Calculated properties

Ir(CH2CHCH2)(CO)3/N2H4 thermal ALD process for Ir on Ir(211), doses: 10 Pa for 2 s then 100 Pa for 10 s, with 5 s purges by a mean-field microkinetic model on rev-vdW-DF2 (worse than guessing on published processes) (remark: this model missed its lab check; every site acts as a step edge in the model; the precursor already loosens a ligand as it lands; the model has no sink for the precursor's carbon, so any that stays limits growth; by-products leave only because the model's crowding weakens their binding; self-limited growth, with solid C favoured; growth that counts as self-limited may still rise with the dose) -> net per-cycle Ir growth at 100 °C 1.5 atoms/nm², net per-cycle Ir growth at 200 °C 22 atoms/nm²